## VSnS4 [P2/c]
LDA results
DOS within ~0.4 eV of E<sub>F</sub>: 0.504 states/eV per atom
largest on-site spin moment: 0.880 μ_B

## RuCuGa<sub>2</sub> (110) [P4/mmm], 8.8 Å thick
HSE results
remark: doubtful: it includes the strain energy of another functional's geometry
surface energy per unit area: 1.26 J m-2

## Mg<sub>2</sub>Cd<sub>3</sub>Te<sub>5</sub> (11-20) [R3m], 4.6 Å thick
GGA-PBEsol results
ionisation energy: 5.61 eV

## UMn4P2 [P42/mnm], (001) surface, 5.4 Å film
LDA results
remark: doubtful
DOS within ~0.2 eV of E<sub>F</sub>: 1.920 states/eV per atom
spin polarisation of the electronic states near the Fermi level: 26.86 %
largest on-site spin moment: 1.696 μ_B

## InGa<sub>3</sub>P<sub>3</sub>Sb [Pm], neutral gallium antisite on the indium site (GaIn), 32-atom host supercell, chemical potentials taken from the elemental phases
r2SCAN+rVV10 results
remark: doubtful: it includes the strain energy of another functional's geometry
ΔE<sub>f</sub>: -0.37 eV

## LaRh<sub>3</sub>In<sub>4</sub> [Im-3m]
r²SCAN results
calculated VBM–CBM gap: 0.00 eV

## Ta<sub>2</sub>Nb<sub>6</sub>AsP<sub>7</sub> [Pm], neutral niobium self-interstitial (Nb<sub>i</sub>), 32-atom host supercell, chemical potentials taken from the elemental phases
optB88-vdW results
remark: doubtful: it includes the strain energy of another functional's geometry
ΔE<sub>f</sub>: 6.14 eV

## InAl2Ga2Sb5 [Imm2]
GW (G₀W₀@r2SCAN) results
onset of the high-absorption region (α ≥ 10/μm): 2.226 eV
reflectance (589 nm): 37.24 %
589 nm refractive index: 4.098
k at 589 nm: 0.359
193 nm refractive index: 0.992
k at 193 nm: 2.569